First-principles data

compound & symmetry & theory & remark & net magnetic moment [μB per atom] \\
\hline
CsRb(SH)(SeH) & Pm & r2SCAN+rVV10 & - & 0.0 \\
Ta$_2$MoSi$_6$ & C222 & r2SCAN+rVV10 & - & 0.0 \\
InSb3S6 & Cmc21 & r2SCAN+rVV10 & - & 0.0 \\
ordered W$_{0.5}$Mo$_{0.5}$O$_3$ & Pmn2$_1$ & r2SCAN+U+rVV10 & - & 0.0 \\
Mg2Cd5Be3S10 & I-4 & HSE06 hybrid DFT & - & 0.0 \\
TiRu$_4$Si$_5$ & P4/mmm & r2SCAN meta-GGA & - & 0.0 \\
Pr$_2$Ti$_2$O$_7$ & Fd-3m & r2SCAN meta-GGA & 4f moments left out & 0.0 \\
Pb$_2$Lu$_2$Bi$_4$O$_{11}$ & Cm & r2SCAN+U & - & 0.0 \\
K2Ir5In2Sn8 & P-3m1 & r2SCAN+rVV10 & - & 0.0 \\
rock-salt ErAs & - & r2SCAN meta-GGA & 4f moments left out & 0.0 \\
Li4Ta3Mo4Re3N16 & Amm2 & DFT (PBEsol) & - & 0.0 \\
Hf$_3$TeS & P4/nmm & r2SCAN+D4 & - & 0.0 \\